{"formula": "threefold-coordinated C atom (Si_3≡C•) near the interface of SiO2 on polar 4H-SiC faces", "case": "0.8 Å into the 4H-SiC from interface 2, the C face, (000-1), of 4H-SiC against SiO2, total charge 0, reaction: C-H + HCl → C-Cl + H2", "xc": "HISS + transition-state theory with a kT/h prefactor", "remark": "one path at one site in one model; the reactants have a lower arrangement; not checked against measurements", "log10 of the zero-point-corrected forward rate per second (at 125 °C)": -65.7, "log10 of the zero-point-corrected forward rate per second (at 400 °C)": -33.4}
{"formula": "O3≡Ge• dangling bond near the GeO2/Ge(001) interface", "case": "3.7 Å into the amorphous GeO2 from interface 2, total charge 0, reaction: Ge-Cl + H2O → Ge-OH + HCl", "xc": "HSE06 + transition-state theory with a kT/h prefactor", "remark": "one path at one site in one model; not checked against measurements", "log10 of the zero-point-corrected forward rate per second (at 125 °C)": 6.2, "log10 of the zero-point-corrected forward rate per second (at 400 °C)": 9.2, "log10 of the zero-point-corrected reverse rate per second (at 125 °C)": -0.4, "log10 of the zero-point-corrected reverse rate per second (at 400 °C)": 5.3}
{"formula": "a Si dangling bond (backed by two Si and one O) near the interface of SiO2 on Si(001)", "case": "1.2 Å into the Si from interface 1, total charge 0, reaction: Si-H + HCl → Si-Cl + H2", "xc": "r2SCAN + transition-state theory with a kT/h prefactor", "remark": "one path at one site in one model; the reactants have a lower arrangement; not checked against measurements", "log10 of the zero-point-corrected forward rate per second (at 125 °C)": 2.7, "log10 of the zero-point-corrected forward rate per second (at 400 °C)": 7.1}
{"formula": "regular Al-O bond in the near-interface region of Al2SiO5 on the (0001) surface of GaN", "case": "1.1 Å into the amorphous Al2SiO5 from interface 2, the N face, (000-1), of GaN against Al2SiO5, total charge 0, reaction: Al-O + H2 → Al-H + H-O", "xc": "HISS + transition-state theory with a kT/h prefactor", "remark": "one path at one site in one model; the bonds that change differ from those named; not checked against measurements", "log10 of the zero-point-corrected forward rate per second (at 125 °C)": -4.6, "log10 of the zero-point-corrected forward rate per second (at 400 °C)": 2.8}
{"formula": "V_O near the HfSiO4/Si(001) interface", "case": "2.7 Å into the amorphous HfSiO4 from interface 1, the upper (001) face of Si against HfSiO4, total charge +1, reaction: H in the O vacancy → the vacancy + H on a nearby anion", "xc": "HSE06 + transition-state theory with a kT/h prefactor", "remark": "one path at one site in one model; not checked against measurements", "log10 of the zero-point-corrected forward rate per second (at 125 °C)": -9.7, "log10 of the zero-point-corrected forward rate per second (at 400 °C)": -0.2}
{"formula": "Ga dangling bond back-bonded to three N atoms near the interface of SiO2 on the polar faces of GaN", "case": "0.7 Å into the GaN from interface 1, the Ga face, (0001), of GaN against SiO2, total charge 0, reaction: Ga• + H2S → Ga-SH + H", "xc": "r2SCAN+rVV10 + transition-state theory with a kT/h prefactor", "remark": "one path at one site in one model; a route with other bond changes is lower; the released atom ends up bonded, not free; more than one step, with one saddle converged; not checked against measurements", "log10 of the zero-point-corrected forward rate per second (at 125 °C)": -5.7, "log10 of the zero-point-corrected forward rate per second (at 400 °C)": 2.2, "log10 of the zero-point-corrected reverse rate per second (at 125 °C)": 4.0, "log10 of the zero-point-corrected reverse rate per second (at 400 °C)": 7.8}
{"formula": "regular Si-O bond near the interface of SiO2 on Si0.5Ge0.5(001) strained to Si", "case": "0.8 Å into the amorphous SiO2 from interface 1, total charge 0, reaction: Si-O + H2 → Si-H + H-O", "xc": "HSE06 + transition-state theory with a kT/h prefactor", "remark": "one path at one site in one model; not checked against measurements", "log10 of the zero-point-corrected forward rate per second (at 125 °C)": -26.7, "log10 of the zero-point-corrected forward rate per second (at 400 °C)": -10.3, "log10 of the zero-point-corrected reverse rate per second (at 125 °C)": 5.2, "log10 of the zero-point-corrected reverse rate per second (at 400 °C)": 8.6}
{"formula": "an O vacancy near the interface of Al2O3 on In-terminated InAs(001)", "case": "0.4 Å into the amorphous Al2O3 from interface 1, the upper cation-terminated (001) face of InAs against Al2O3, total charge +1, reaction: H in the O vacancy → the vacancy + H on a nearby anion", "xc": "HISS + transition-state theory with a kT/h prefactor", "remark": "one path at one site in one model; an end point may not be fully relaxed; not checked against measurements", "log10 of the zero-point-corrected forward rate per second (at 125 °C)": -9.6, "log10 of the zero-point-corrected forward rate per second (at 400 °C)": -0.2, "log10 of the zero-point-corrected reverse rate per second (at 125 °C)": 0.7, "log10 of the zero-point-corrected reverse rate per second (at 400 °C)": 5.9}